Calculated properties

transition-state theory on optB88-vdW//r2SCAN+rVV10 predicts that the reaction Ru(dmbd)(CO)3 → Ru(dmbd)(CO)2* + CO (Ru(dmbd)(CO)3 = tricarbonyl(2,3-dimethylbutadiene)ruthenium) on bare amorphous Al2O3 (1.11 nm² cell, gas at 10 Pa) (remark: r2SCAN+rVV10 missed its lab check on sticking probabilities; one patch of a glass that a learned potential made) has a Arrhenius activation energy of the reaction from the adsorbed state (250 °C) of 1.11 eV, a log10 of the rate constant of the reaction from the adsorbed state in s⁻¹ (250 °C) of 2.9, a log10 of the reverse rate constant in s⁻¹ (250 °C) of 10.8 and a log10 of the reaction probability per collision (250 °C) of -4.8.
transition-state theory on r2SCAN+rVV10 gives the reaction Hf(OtBu)4 → C16H35HfO4* + H* (by C-H scission; Hf(OtBu)4 = tetrakis(tert-butoxo)hafnium) at a full inhibitor layer of butanethiol (bound by BuSH → C4H9S* + ½ H2; 6.1 per nm²) on bare W(110) slab (at a gas pressure of 10 Pa, in a 1.48 nm² simulation cell) (remark: not checked against measurements; from a constrained structure, not a true saddle; with estimated vibrations) a Arrhenius activation energy of the reaction from the adsorbed state (250 °C) of 6.09 eV, a log10 of the prefactor of the reaction from the adsorbed state in s⁻¹ (250 °C) of 9.7, a log10 of the rate constant of the reaction from the adsorbed state in s⁻¹ (250 °C) of -49.0 and a log10 of the reaction probability per collision (250 °C) of -65.0.
transition-state theory on HSE06-D3(BJ)//r2SCAN+rVV10 predicts that the reaction O-H* + HfCl4 → O-HfCl3* + HCl at a full inhibitor layer of dichlorodimethylsilane (bound by SiMe2Cl2 + H* → SiC2H6Cl* + HCl; 3.3 per nm²), less one molecule per cell, on amorphous HfO2 film surface with an areal OH density of 6.7/nm² (at a gas pressure of 10 Pa, in a 1.19 nm² simulation cell) (remark: not checked against measurements; one patch of a glass that a learned potential made; with estimated vibrations) has a Arrhenius activation energy of the reaction from the adsorbed state (250 °C) of 1.17 eV, a log10 of the rate constant of the reaction from the adsorbed state in s⁻¹ (250 °C) of 1.9, a log10 of the reverse rate constant in s⁻¹ (250 °C) of 8.5 and a log10 of the reaction probability per collision (250 °C) of -3.5.
transition-state theory on rev-vdW-DF2//r2SCAN+rVV10 predicts that the reaction C6H15O3Si* + H2 → Si(nPr)(OMe)3 + H* at a full inhibitor layer of trimethoxy(propyl)silane (bound by Si(nPr)(OMe)3 → SiC6H15O3* + ½ H2; 1.8 per nm²) on bare Pt(111) slab (at a gas pressure of 10 Pa, in a 1.67 nm² simulation cell) (remark: r2SCAN+rVV10 missed its lab check on layers' densities and losses; the saddle may be that of another motion) has a Arrhenius activation energy of the reaction from the adsorbed state (250 °C) of 0.23 eV, a log10 of the rate constant of the reaction from the adsorbed state in s⁻¹ (250 °C) of 9.5, a log10 of the reverse rate constant in s⁻¹ (250 °C) of 3.4 and a log10 of the reaction probability per collision (250 °C) of -4.3.
transition-state theory on r2SCAN+rVV10 gives the reaction C3H8ClSi* + H2O → SiMe3Cl + OH* at a full inhibitor layer of chlorotrimethylsilane (bound by SiMe3Cl → SiC3H8Cl* + ½ H2; 2.5 per nm²) on bare Ru(0001) (1.57 nm² cell, gas at 10 Pa) (remark: this method missed its lab check on layers' densities and losses; a barrierless path may exist; a higher saddle may lie on the way; includes a rearrangement of the surface; other bonds change too; some of the layer's molecules broke further as it was packed) a Arrhenius activation energy of the reaction from the adsorbed state (250 °C) of 0.27 eV, a log10 of the prefactor of the reaction from the adsorbed state in s⁻¹ (250 °C) of 12.6 and a log10 of the rate constant of the reaction from the adsorbed state in s⁻¹ (250 °C) of 9.9.
transition-state theory on r2SCAN+rVV10 gives the reaction CoCp(CO)2 → Co(C5H5)(CO)* + CO* (CoCp(CO)2 = dicarbonyl(cyclopentadienyl)cobalt) at a full inhibitor layer of acetylacetone (enol) (bound by Hacac → C5H7O2* + ½ H2; 2.7 per nm²) on bare Cu(111) slab (at a gas pressure of 10 Pa, in a 1.48 nm² simulation cell) (remark: not checked against measurements; a higher saddle may lie on the way; the inhibitors move aside, over an unknown barrier; with estimated vibrations) a Arrhenius activation energy of the reaction from the adsorbed state (250 °C) of 0.25 eV, a log10 of the prefactor of the reaction from the adsorbed state in s⁻¹ (250 °C) of 13.1, a log10 of the rate constant of the reaction from the adsorbed state in s⁻¹ (250 °C) of 10.7, a log10 of the reverse rate constant in s⁻¹ (250 °C) of 8.9 and a log10 of the forward rate per site in s⁻¹, ignoring the reverse reaction (250 °C) of 4.0.
transition-state theory on optB88-vdW//r2SCAN+rVV10 predicts that the reaction Ru(EtCp)2 → Ru(EtCp)* + EtCp* (Ru(EtCp)2 = bis(ethylcyclopentadienyl)ruthenium) at a full inhibitor layer of (dimethylamino)trimethylsilane (bound by SiMe3(NMe2) → SiC5H14N* + ½ H2; 0.9 per nm²) on pristine NiSi(010) in the Pnma setting, where b is the smallest lattice parameter (at a gas pressure of 10 Pa, in a 1.13 nm² simulation cell) (remark: not checked against measurements; from a constrained structure, not a true saddle; the slab has a lower form; with estimated vibrations) has a Arrhenius activation energy of the reaction from the adsorbed state (250 °C) of 2.10 eV, a log10 of the rate constant of the reaction from the adsorbed state in s⁻¹ (250 °C) of -7.2, a log10 of the reverse rate constant in s⁻¹ (250 °C) of -8.8 and a log10 of the reaction probability per collision (250 °C) of -12.7.
transition-state theory on optB88-vdW//r2SCAN+rVV10 predicts that the reaction [C2H3O2]* + Mo(CO)6 → [C2H3O2]Mo(CO)5* + CO at a full inhibitor layer of acetic acid (bound by AcOH → C2H3O2* + ½ H2; 5.6 per nm²), less one molecule per cell, on clean (100)-oriented TiN surface (at a gas pressure of 10 Pa, in a 1.78 nm² simulation cell) (remark: not checked against measurements; an upper limit; with estimated vibrations) has a Arrhenius activation energy of the reaction from the adsorbed state (250 °C) of 1.49 eV, a log10 of the rate constant of the reaction from the adsorbed state in s⁻¹ (250 °C) of -1.2 and a log10 of the reaction probability per collision (250 °C) of -11.0.
transition-state theory on rev-vdW-DF2//r2SCAN+rVV10 predicts that the reaction N-H* + MoO2Cl2 → N-MoOCl2(OH)* on θ-TaN(0001) surface with NH at full coverage in place of the next N layer (at a gas pressure of 10 Pa, in a 0.89 nm² simulation cell) (remark: this method missed its lab check on sticking probabilities; crowded by its periodic images; its electronic state is in doubt; the adsorbed molecule is an ion) has a Arrhenius activation energy of the reaction from the adsorbed state (250 °C) of 1.00 eV, a log10 of the rate constant of the reaction from the adsorbed state in s⁻¹ (250 °C) of 2.3 and a log10 of the forward rate per site in s⁻¹, ignoring the reverse reaction (250 °C) of -4.0.
transition-state theory on HSE06-D3(BJ)//r2SCAN+rVV10 predicts that the reaction [C6H5O]* + MoO2Cl2 → Cl* + [C6H5O]MoO2Cl at a full inhibitor layer of phenol (bound by phenol + OH* → C6H5O* + H2O; 4.1 per nm²) on amorphous SiO2 film surface with an areal OH density of 4.1/nm² (at a gas pressure of 10 Pa, in a 1.45 nm² simulation cell) (remark: not checked against measurements; one patch of a glass that a learned potential made; the slab has a lower form; with estimated vibrations) has a Arrhenius activation energy of the reaction from the adsorbed state (400 °C) of 2.28 eV, a log10 of the rate constant of the reaction from the adsorbed state in s⁻¹ (400 °C) of -4.7, a log10 of the reverse rate constant in s⁻¹ (400 °C) of 3.8 and a log10 of the reaction probability per collision (400 °C) of -17.6.
transition-state theory on rev-vdW-DF2//r2SCAN+rVV10 predicts that the reaction C4H9S* + H2 → BuSH + H* at a full inhibitor layer of butanethiol (bound by BuSH + OH* → C4H9S* + H2O; 4.1 per nm²) on amorphous MoO3 with 4.1 OH per nm² (a model of molybdenum's native oxide) (1.46 nm² cell, gas at 10 Pa) (remark: r2SCAN+rVV10 missed its lab check on layers' densities and losses; a lower path may exist; one patch of a glass that a learned potential made) has a Arrhenius activation energy of the reaction from the adsorbed state (250 °C) of 1.40 eV, a log10 of the rate constant of the reaction from the adsorbed state in s⁻¹ (250 °C) of -3.0, a log10 of the reverse rate constant in s⁻¹ (250 °C) of 10.8 and a log10 of the reaction probability per collision (250 °C) of -16.1.
transition-state theory on HSE06-D3(BJ)//r2SCAN+rVV10 gives the reaction [C6H6N]* + MoO2Cl2 → Cl* + [C6H6N]MoO2Cl at a full inhibitor layer of aniline (bound by aniline + OH* → C6H6N* + H2O; 4.9 per nm²), less one molecule per cell, on hydroxyl-covered wurtzite ZnO(0001) (bridging OH coverage 5.6 nm⁻²) (at a gas pressure of 10 Pa, in a 1.44 nm² simulation cell) (remark: not checked against measurements; an unconfirmed saddle; the polar slab has an unscreened field; with estimated vibrations) a Arrhenius activation energy of the reaction from the adsorbed state (400 °C) of 0.13 eV, a log10 of the rate constant of the reaction from the adsorbed state in s⁻¹ (400 °C) of 12.3, a log10 of the reverse rate constant in s⁻¹ (400 °C) of 12.4 and a log10 of the reaction probability per collision (400 °C) of -0.9.
transition-state theory on ωB97M-V//r2SCAN+rVV10 predicts that the reaction [C4H9O3P]H* + MoO2Cl2 → [C4H9O3P]MoO2Cl* + HCl at a full inhibitor layer of butylphosphonic acid (bound by BuPO3H2 + OH* → PC4H10O3* + H2O; 1.4 per nm²), less one molecule per cell, on model native oxide of W: a-WO3, 4.1 OH nm⁻² (at a gas pressure of 10 Pa, in a 1.46 nm² simulation cell) (remark: not checked against measurements; a lower path may exist; from a constrained structure, not a true saddle; one patch of a glass that a learned potential made; the products lie above the transition state; with estimated vibrations) has a Arrhenius activation energy of the reaction from the adsorbed state (400 °C) of 0.58 eV, a log10 of the rate constant of the reaction from the adsorbed state in s⁻¹ (400 °C) of 8.9 and a log10 of the reaction probability per collision (400 °C) of -4.1.
transition-state theory on optB88-vdW//r2SCAN+rVV10 gives the reaction MoO2Cl2 → MoO2Cl* + Cl* at a full inhibitor layer of CF3C2H4SH (bound by CF3C2H4SH → C3H4SF3* + ½ H2; 5.9 per nm²) on bare Mo(110) slab (at a gas pressure of 10 Pa, in a 1.54 nm² simulation cell) (remark: not checked against measurements; from a constrained structure, not a true saddle; its electronic state is in doubt; the inhibitors move aside, over an unknown barrier; the rate leaves out the wait in a deeper state, so may be far too fast; the top may be a constrained point on the way into the layer; with estimated vibrations) a Arrhenius activation energy of the reaction from the adsorbed state (400 °C) of 3.37 eV and a log10 of the rate constant of the reaction from the adsorbed state in s⁻¹ (400 °C) of -13.1.
transition-state theory on optB88-vdW//r2SCAN+rVV10 gives the reaction HfCl4 → HfCl3* + Cl* at a full inhibitor layer of aniline (bound by aniline → C6H6N* + H*; 3.6 per nm²), less one molecule per cell, on bare CoSi2(111), ending in a Si-Co-Si trilayer (1.10 nm² cell, gas at 10 Pa) (remark: not checked against measurements; an unconfirmed saddle; with estimated vibrations) a Arrhenius activation energy of the reaction from the adsorbed state (250 °C) of 0.20 eV, a log10 of the rate constant of the reaction from the adsorbed state in s⁻¹ (250 °C) of 11.2, a log10 of the reverse rate constant in s⁻¹ (250 °C) of 10.9 and a log10 of the forward rate per site in s⁻¹, ignoring the reverse reaction (250 °C) of 4.1.
transition-state theory on rev-vdW-DF2//r2SCAN+rVV10 predicts that the reaction Si-H* + MoCl5 → Si-Cl* + MoHCl4 on β-Si3N4(0001) with 6.0 Si-H and 6.0 NH per nm² (1.50 nm² cell, gas at 10 Pa) (remark: this method missed its lab check on sticking probabilities; includes a rearrangement of the surface; the adsorbed molecule has a nearly broken bond; with estimated vibrations) has a Arrhenius activation energy of the reaction from the adsorbed state (250 °C) of 0.71 eV and a log10 of the rate constant of the reaction from the adsorbed state in s⁻¹ (250 °C) of 5.3.